First-principles data

When Ge substituting for As in Rb3As (P63/mmc) (1 in 6) is calculated with SevenNet-0 (machine-learned potential), the substitution energy is 1.5 eV.